Computed values

1. monoclinic CdSnSiO₅ [C2/c]: MACE-MPA-0 (machine-learned potential) bulk modulus 97 GPa
2. rhombohedral Au₃TaSSe₃ [R3m]: DD-PBE0 theoretical smallest direct gap 1.773 eV
3. orthorhombic Cd₃MgSeTe₃ [Pmm2]: PET-OMAD-S (machine-learned potential) bulk modulus 40 GPa
4. ZnCd3Te4 [Pmm2]: PBEsol formation energy -0.38 eV/atom
5. tetragonal CaLiBi [I4/mmm]: HSE06 volume 27.8 Å³/atom
6. tetragonal FrGaO₂ [I4̄2d], (001) plane strained biaxially by -1.2%: PBEsol energy relative to the unstrained cell 1.339 meV/atom, mean in-plane stress, positive in tension -0.992 GPa
7. tetragonal TaTiPd₂Cu₂Al₂ [P4̄m2]: vdW-DF-C09 density of states within about 0.2 eV of the Fermi level 0.289 states/eV per atom
8. Cd3ZnS3Se [R3m]: PET-OMat-S (machine-learned potential) bulk modulus 54 GPa
9. LiNiAl2 [Fm-3m]: MS0 volume 12.4 Å³/atom
10. monoclinic SnFe₂I₆ [C2/m]: rVV10 volume 35.4 Å³/atom
11. tetragonal V₂Se [P4/nmm], cell parameters taken from Ta₂Se: PBEsol+DMFT largest lasting moment of a d shell in the paramagnet 0.561 μB, largest instantaneous moment of a d shell 2.072 μB, mass enhancement of the quasiparticles 1.493
12. KAgZn3O4 [Cm]: MACE-MPA-0 (machine-learned potential) lowest optical phonon at the zone centre (negative if imaginary) 39.89 cm⁻¹
13. InB4N2As3 [R3m]: LDA (remark: doubtful: it includes the strain energy of another functional's geometry) formation energy -0.08 eV/atom
14. orthorhombic Fe₅Sn [Cmmm]: r2SCAN+rVV10 (remark: doubtful: it includes the strain energy of another functional's geometry) formation energy 0.08 eV/atom
15. orthorhombic WMo₂CoRu [Fmm2]: r²SCAN volume 14.3 Å³/atom
16. tetragonal Ba₂ZnCu [P4/mmm], cell parameters taken from Ba₂AuCu: HSE06 theoretical band gap 0.00 eV
17. tetragonal MgAgZn₂Se₄ [I4̄2m]: HSE06 elastic constant C11 46.86 GPa, elastic constant C12 59.42 GPa, elastic constant C13 48.66 GPa, elastic constant C33 80.20 GPa, elastic constant C44 19.68 GPa
18. orthorhombic Nb₂Pd₂LiAg [Amm2]: PBEsol density of states within about 0.2 eV of the Fermi level 0.745 states/eV per atom
19. orthorhombic YNiB₂ [Amm2]: r²SCAN volume 13.6 Å³/atom
20. rhombohedral NaYIn₂Cl₆ [R3]: PBEsol hole mass (harmonic mean over directions) 2.090 m_e, shear modulus (Hill average) 5.77 GPa, Young's modulus (Hill average) 15.55 GPa, elastic constant C11 29.96 GPa, elastic constant C12 20.73 GPa
21. tetragonal Cd₂GeSe₄ [I4̄2m]: PBEsol formation energy -0.42 eV/atom
22. cubic LiPd₂In [Fm3̄m]: HSE06 theoretical band gap 0.00 eV
23. orthorhombic Cu₃TaS₂Te₂ [Cmm2]: PET-OMat-S (machine-learned potential) (remark: without LO-TO splitting) highest zone-center phonon 390 cm-1
24. SnPb5SiO8 [Imm2]: HSE06 theoretical band gap 2.67 eV
25. trigonal CdBeZn₂S₄ [P3m1], cell parameters taken from MgBeZn₂S₄: HSE06 lowest optical phonon at the zone centre (negative if imaginary) 42.22 cm⁻¹
26. monoclinic PtAuBi₃ [P2₁/m]: PET-OMat-S (machine-learned potential) bulk modulus 44 GPa
27. L21 TaNi₂Ga, cell parameters taken from HfNi₂Ga: PBEsol lowest optical phonon at the zone centre (negative if imaginary) 122.6 cm⁻¹
28. VRh [Cmmm]: PBEsol+DMFT largest lasting moment of a d shell in the paramagnet 0.360 μB, largest instantaneous moment of a d shell 1.894 μB, mass enhancement of the quasiparticles 1.389
29. trigonal Mg₂GeO₄ [P3̄m1]: r²SCAN density 4.020 g/cm³, mean distance to the nearest neighbour 1.849 Å, lattice constant a 5.981 Å, lattice constant c 4.940 Å, mean distance from Ge to its 4 nearest neighbours 1.771 Å [measured: Mg2GeO4 (olivine, Pnma): density 4.029 g/cm³ (single crystal, 298 K)]
30. Cu3VS3Se [R3m]: PBEsol volume 19.3 Å³/atom
31. trigonal BaGaPO [P3m1]: PBEsol hole mass (harmonic mean over directions) 0.237 m_e, shear modulus (Hill average) 31.19 GPa, Young's modulus (Hill average) 80.99 GPa, elastic constant C11 120.2 GPa, elastic constant C12 44.13 GPa
32. Nb2Al3 [P4/m], on the lattice of Zr2Al3: optB88-vdW density of states within about 0.2 eV of the Fermi level 0.616 states/eV per atom